{"formula": "an In dangling bond (backed by two As and two O) near the interface of Al2O3 on In-terminated InAs(001)", "case": "1.0 Å into the InAs from interface 1, the upper cation-terminated (001) face of InAs against Al2O3, total charge +1, reaction: In-H + H on an anion → bare In + H2", "xc": "HSE06", "remark": "one path at one site in one model; may include a change elsewhere in the stack; not checked against measurements", "reverse barrier [eV]": 1.02}
{"formula": "Ge dangling bond (backed by three O) with added O near the interface of GeO2 on Ge(001)", "case": "a-GeO2 side of interface 2, d = 3.6 Å", "xc": "TASK", "remark": "one site in one model; a lower structure may be missing; the passivant also bonds to other atoms; its rebonding leaves an atom further out short of a bond; the same calculation in HSE06 missed its lab check", "transition level above valence band of Ge (0/-1) [eV]": 0.40}
{"formula": "SiCl4 adsorbed on Ni/Si-terminated NiSi(111) precovered with 1.9 ethylcyclopentadienyl groups per square nanometre", "case": "periodic surface cell of 1.54 square nanometres", "xc": "r2SCAN+rVV10//rev-vdW-DF2", "remark": "the same calculation in rev-vdW-DF2 missed its lab check on clean surfaces", "adsorption energy (negative if bound) [eV]": -0.47}
{"formula": "interstitial O in non-crystalline In2O3", "case": "at a site where it sits at charge 0 as a peroxide ion, one O bonded to In at 2.21 and 2.42 Å, the other O to In at 2.25, 2.32 and 2.56 Å, E_F at the CBM, referenced to ½O2", "xc": "DD-PBE0", "remark": "a learned potential made the glass; not checked against measurements, and a related check on crystals missed; a single hole may be bound too weakly; one site in one model", "formation energy (charge -1) [eV]": -0.03}
{"formula": "a free-standing (001) film of 8 cation layers cut from polar orthorhombic (Pca21) ZrO2", "case": "polar axis c, with 2 H2O taken up on each face per 27 Å² cell, faces named by its polarization as cut", "xc": "r2SCAN on r2SCAN+rVV10 geometries", "remark": "not checked against measurements; the film left that phase as it relaxed, and what it became depends on the search", "excess energy per surface area (mean of both faces, relative to the crystal and free H2O at 0 K) [J/m²]": -0.209, "energy relative to the bulk monoclinic (P21/c) phase and free H2O at 0 K [meV per cation]": 6.5}
{"formula": "orthorhombic Si2Zr", "sg": "Cmcm, No. 63", "case": "Re(i)", "xc": "RPBE on r2SCAN geometries", "remark": "not checked against measurements", "solution energy (against bulk Re) [eV]": 0.65}
{"formula": "(000-1)-oriented 4H-SiC in which every outermost carbon atom carries one hydrogen atom", "case": "etch step (*Si)2CH2 + H(g) → (*Si)CH3 + *Si• (H• breaking the C-Si back bond, from the C side; once the site has reacted with 1 H2), lateral cell size: 0.98 nm²", "xc": "transition-state theory on rev-vdW-DF2//r2SCAN+rVV10", "remark": "r2SCAN+rVV10 missed its lab check on barriers; a lower path may exist; for an etchant aimed at that atom, though a free one may go elsewhere; on the hexagonally stacked one of this polytype's two terraces; semilocal DFT tends to lower or remove radicals' barriers", "log10 of the rate of crossing the barrier in s⁻¹ (from the gas at 1 Torr, per free site, 25 °C)": 2.6, "log10 of the rate of crossing the barrier in s⁻¹ (from the gas at 1 Torr, per free site, 250 °C)": 3.7, "log10 of the rate of crossing the barrier in s⁻¹ (from the gas at 1 Torr, per free site, 600 °C)": 4.3}
{"formula": "gas-phase ligand-exchange intermediate (reactants Ga(C2H5)2F + Zn(C2H5)2, products Ga(C2H5)3 + Zn(C2H5)F)", "case": "total spin 0, having both the existing and the new bonds", "xc": "PBE0-D3(BJ)//ωB97X-D3(BJ)", "remark": "not checked against measurements", "enthalpy at 298 K relative to the separated reactants [kJ/mol]": -65.0}
{"formula": "Co", "sg": "P63/mmc", "case": "(40-43) surface, unreconstructed, terrace ending in a close pair of planes, vicinal to (10-11), lowest-energy edge termination in PBEsol, whose least coordinated atom is Co with 8 neighbours", "xc": "RPBE on rescaled PBEsol geometries", "remark": "not checked against measurements", "surface energy [J/m2]": 2.16, "experimental value": "Co (Fm-3m): mean surface energy 2.282 J/m² (high temperature, near melting point)"}
{"formula": "clean TiN(100) surface", "case": "ordered monolayer of the sulfonic acid C4H10O3S (R-SO3H → RSO3* + ½ H2, R = butyl), packing density 4.48 molecules/nm², 2 per supercell", "xc": "rev-vdW-DF2", "remark": "this kind of calculation missed its lab check; such changes were mostly too negative", "change in work function on coating [eV]": 1.03}
{"formula": "Rh(CF3C(O)CC(CF3)O)(CO)2(a) → Rh(CO)2(a) + CF3C(O)CC(CF3)O(a) on rhodium (211)", "xc": "r2SCAN+rVV10//rev-vdW-DF2", "remark": "the same calculation in rev-vdW-DF2 missed its lab check; the barrier may be too low, as DFT didn't follow the whole path; the slab's lower magnetic state isn't used", "activation barrier from the adsorbed reactant [eV]": 0.71}
{"formula": "gas-phase ion-pair formation e⁻ + CrO2(NEtMe)2 → CrO2(NEtMe)⁻ + NEtMe⁺ (rearranged) + e⁻", "xc": "r2SCAN-D4//ωB97X-D3(BJ)", "remark": "not checked against measurements; the double hybrid and the other functionals disagree", "thermochemical threshold energy at 0 K [eV]": 6.26}
{"formula": "cubic Al2Pt", "sg": "Fm-3m, No. 225", "case": "vacancy-mediated titanium diffusion, substituting for Al, as a complex with a vacant Al site", "xc": "r²SCAN", "Bader charge of Ti (at the transition state) [e]": 1.54, "magnetic moment of Ti (at the transition state) [μB]": 0, "relaxation volume (at the transition state) [Å³]": -1.2, "shortest Ti-Pt distance (at the transition state) [Å]": 2.55, "shortest Ti-Al distance (at the transition state) [Å]": 2.99}
{"formula": "C", "sg": "Fd-3m", "case": "Sn on C's site next to interstitial C, charge +1, Cs symmetry, local vibrational mode: the 2nd highest of 4 found about its light atoms", "xc": "HSE06 at r2SCAN's lattice", "remark": "the defect has a further local mode, which wasn't calculated", "harmonic wavenumber [cm-1]": 1711}
{"formula": "nitrided SiO2 on the polar faces of 4H-SiC", "case": "O atom (bonded to 3 Si at 1.75 to 1.76 Å; 4.2 Å from the defect's centre; 3.1 Å into the amorphous SiO2 from the interface at the Si face (0001) of 4H-SiC) at an O vacancy (charge +2; 5.4 Å into the amorphous SiO2 from the interface at the C face (000-1) of 4H-SiC) in a stack", "xc": "HSE06 ΔSCF", "remark": "atoms' shifts narrowly missed their lab check; one small model of the interface; not converged with the cell's size", "core-level O 1s binding-energy shift (relative to the mean line inside the amorphous SiO2 without the defect) [eV]": 1.89}
{"formula": "Al(CH3)3* dissociation to Al(CH3)2* + CH3* on the Al termination of θ-CuAl2(001) at a precoverage of 6.8 I atoms nm⁻²", "case": "periodic surface cell of 1.46 square nanometres", "xc": "harmonic transition-state theory on rev-vdW-DF2", "remark": "this method missed its lab check on clean surfaces' barriers; the surface itself rearranges; the layer rearranges into a higher form than its reference, and a lower one may exist; only an estimate, as no saddle converged", "log10 of the forward rate constant in s⁻¹ (200 °C)": 2.2, "log10 of the forward rate constant in s⁻¹ (300 °C)": 3.6, "log10 of the forward rate constant in s⁻¹ (400 °C)": 4.7, "log10 of the backward rate constant in s⁻¹ (300 °C, per site at unit coverages)": 6.0}
{"formula": "BN", "sg": "F-43m", "case": "Be on B's site next to O on N's site, charge 0, atom: O with 3 B at 1.60 Å and 1 Be at 1.70 Å, part of the defect", "xc": "r2SCAN ΔSCF", "remark": "such values missed their lab check", "core-level O 1s binding-energy shift (relative to O on N's site at charge +1) [eV]": -0.88, "initial-state part of the O 1s shift (relative to O on N's site at charge +1) [eV]": -1.16, "final-state (screening) part of the O 1s shift (relative to O on N's site at charge +1) [eV]": 0.28}
{"formula": "F transport along the coincidence interface of Cu(111) with β-Si3N4(0001)", "case": "9:1 surface unit cells, twist angle 0°, in-plane strain in Si3N4 of -0.3% and -0.3%", "xc": "r²SCAN", "remark": "this method missed its lab check; an idealized interface", "activation energy including any defect formation (along [-101]) [eV]": 2.38, "activation energy including any defect formation (along [1-21]) [eV]": 2.38, "activation energy in the easiest direction minus the bulk's [eV]": 1.27, "activation energy in the easiest direction minus the bulk's, plus the segregation energy [eV]": -1.24}
{"formula": "amorphous In-Ga-Zn-O (In:Ga:Zn = 2:3:1)", "case": "Ga atom (neighbours O at 1.85, 1.86, 1.93 and 1.94 Å; H at 1.87 Å; nearest metal Zn at 2.86 Å; 1.87 Å from the defect) at interstitial H (charge -1; as H on metal; nearest metals Ga at 1.9 Å, In at 1.9 Å, Ga at 3.0 Å, Ga at 3.2 Å and Ga at 3.3 Å)", "xc": "HSE06 on r2SCAN geometries", "remark": "such values missed their lab check; a learned potential made the glass; usually not the lowest form at this charge", "quadrupole coupling C_Q of ⁷¹Ga [MHz]": -22.6, "field-gradient asymmetry η": 0.65}
{"formula": "(101)-oriented alpha-cristobalite SiO2 with 4.9 Q3 Si-OH surface sites per nm²", "case": "band of the symmetric N-C stretch of CH3 bonded to N (the lower in wavenumber of 2 such; one mode per cell) at the reacting site after the step Hf-O-H* + SiH(NMe2)3 → Hf-O-SiH(NMe2)2* + HNMe2 (earlier: HfCl4 binds at O-H and loses Cl as HCl, then H2O replaces the grafted group's Cl with OH, releasing HCl (three times)), slab model with a cell area of 1.6 nm²", "xc": "rev-vdW-DF2", "remark": "such values missed their lab check in r2SCAN+rVV10; the product may have lower forms", "harmonic wavenumber [cm-1]": 927}
{"formula": "cubic ordered Mg0.125Zn0.875Se", "sg": "F-43m, No. 216", "case": "Sn(Se), ordered-alloy host, Wyckoff position 16e, coordinated by 4 Zn atoms (mean bond length 2.47 Å), elemental reservoirs", "xc": "r2SCAN with HSE06 band edges", "remark": "not checked against measurements", "formation energy with Fermi level in mid gap [eV]": 4.08, "most stable charge with Fermi level in mid gap [e]": 0.00}
{"formula": "complex of one sulfur vacancy and 2 hydrogen atoms near the interface of amorphous HfO2 on single-layer MoS2", "case": "distance to interface 1 = 1.5 Å, in 1L-MoS2", "xc": "TASK", "remark": "one site in one model; shallow levels aren't counted; the passivant doesn't stay bonded at the defect; its depth differs with its charge; a broken-symmetry spin state", "stable charge with the Fermi level at the VBM of monolayer MoS2 [e]": 2, "stable charge with the Fermi level at the CBM of monolayer MoS2 [e]": 0.00}
{"formula": "Si-terminated PtSi(011) with one Pt atom 4.0 Å below the surface replaced by Nb", "case": "axis convention b < a < c", "xc": "RPBE on rescaled rev-vdW-DF2 geometries", "remark": "the same calculation in rev-vdW-DF2 missed its lab check on pure metals", "substitution energy (Nb taken from solid Nb, Pt returned to solid Pt) [eV]": 0.83}
{"formula": "the reaction CH3CHC* → CH2CHC* + H* on Ir(100)", "xc": "optB88-vdW//rev-vdW-DF2", "remark": "not checked against measurements", "reaction energy (each species adsorbed separately) [eV]": -0.20}
{"formula": "α-Al2O3", "sg": "R-3c, No. 167", "case": "Mg(Al)-Cu(i) associate, charge +1, spin 1/2, about C1 symmetry, nucleus: Al with 6 O at 1.82 to 1.98 Å and 1 Cu at 2.26 Å, 2.26 Å from the atom with the most spin", "xc": "HSE06", "remark": "the isotropic part lacks core polarization", "principal ²⁷Al hyperfine value (smallest in size) [MHz]": -3.54, "principal ²⁷Al hyperfine value (middle in size) [MHz]": -6.03, "principal ²⁷Al hyperfine value (largest in size) [MHz]": -6.58}
{"formula": "bare Pt(111)", "case": "C atom (in C2H6N; bonded to 3 H and N; one of 2 alike) of the adsorbed product of the step SiMe3* → SiMe2* + Me* (earlier: SiMe3(NMe2) dissociates at its bond to NMe2), coverage 0.94 per nm²", "xc": "PBEsol ΔSCF on r2SCAN+rVV10 geometries", "remark": "not checked against measurements; the program warned about the relaxation's electronic state; the product may have lower forms", "core-level C 1s binding-energy shift (relative to C bonded to 3 H and N in gaseous SiMe3(NMe2), after adding the adsorbate-free surface's work function) [eV]": -0.49}
{"formula": "InGaZnO4 (space group R3m) doped with 3.1×10²¹ cm⁻³ Pb on 25% of the Zn sites", "case": "crystalline, separate Ga and Zn layers, periodic dopants (q = 0, site sym. m), undoped r2SCAN cell, w/o SOC", "xc": "LAK on r2SCAN geometries", "remark": "not checked against measurements; the host is distorted throughout the cell", "computed mean energy of the impurity band in the gap (above the valence band edge) [eV]": 1.60, "computed bottom of the impurity band in the gap (above the valence band edge) [eV]": 0.83, "computed top of the impurity band in the gap (above the valence band edge) [eV]": 1.80, "filling of the impurity band in the gap [%]": 100, "share on Pb of the impurity band in the gap [%]": 29, "share on Pb's neighbors of the impurity band in the gap [%]": 54}
{"formula": "tetragonal Al3Ti", "sg": "I4/mmm, No. 139", "case": "argon trapped by the titanium vacancy", "xc": "RPBE on rescaled r2SCAN geometries", "remark": "not checked against measurements; the lowest interstitial has a host atom off its site, which may take a high barrier to reach; in the undisturbed crystal it would dissolve less, bind to vacancies much more strongly and perhaps move faster", "log10 of the vacancies per host atom needed to trap half of the Ar (100 °C)": -45.6, "log10 of the vacancies per host atom needed to trap half of the Ar (400 °C)": -25.3, "log10 of the vacancies per host atom needed to trap half of the Ar (800 °C)": -15.9}
{"formula": "MoO2I2* → MoOI2* + O* on Mo(110) precovered with 10.7 CO/nm²", "case": "periodic surface cell of 1.12 square nanometres", "xc": "r2SCAN+rVV10//rev-vdW-DF2", "remark": "the same calculation in rev-vdW-DF2 missed its lab check on clean surfaces' barriers; the layer rearranges into a higher form than its reference, and a lower one may exist; the saddle has no imaginary mode on a rigid slab", "activation barrier from the adsorbed reactant [eV]": 0.76}
{"formula": "β-Si3N4(0001) with surface densities of 6.0 nm⁻² for NH2 and 6.0 nm⁻² for NH", "case": "those unreacted N-H bonds that were held in place (16 per cell) around the step N-H* + HfCl4 → N-HfCl3* + HCl, slab model with a cell area of 1.5 nm²", "xc": "finite-field PBEsol", "remark": "not checked against measurements; the product may have lower forms; each bond is taken as a local mode", "summed infrared intensity of their stretches (after the step, field normal to the surface) [km/mol]": 124}
{"formula": "amorphous In-Ga-Zn-O (In:Ga:Zn = 1:1:2)", "case": "O atom (bonded to 1 In and 2 Ga; 3.55 Å from the defect) at interstitial H (charge -1; as a hydroxyl; nearest metals Zn at 2.4 Å, Zn at 2.5 Å, Zn at 2.5 Å, Ga at 2.5 Å and Zn at 2.9 Å)", "xc": "r²SCAN", "remark": "not checked against measurements; a learned potential made the glass; it may ionize in a larger cell; metals trap two of the electrons, and in HSE06 such forms are almost never as stable as charge +1; without the cell's charged background, about 0.2 eV higher per unit of positive charge; with the core hole its sign may differ", "initial-state O 1s binding-energy shift (relative to its element's mean in the defect-free film) [eV]": 0.54, "initial-state O 1s binding-energy shift (relative to the same atom without the defect) [eV]": 0.08}
{"formula": "fluorinated (-111) face of monoclinic-phase HfO2 carrying 18.3 fluorine atoms per square nanometer", "case": "N atom (bonded to H, N and C) of intact adsorbed benzotriazole, surface coverage 0.76 nm⁻²", "xc": "PBEsol ΔSCF on r2SCAN+rVV10 geometries", "remark": "not checked against measurements; the surface is metastable, as it has a lower form; a bond of the surface opens", "core-level N 1s binding-energy shift (relative to N bonded to H, C and N in gaseous benzotriazole) [eV]": 1.45}